DFT results

| Crystal | Symmetry | Method | V/N [Å^3/atom] |
|---|---|---|---|
| Ba2Sr3Pd | #71 | MS0 | 52 |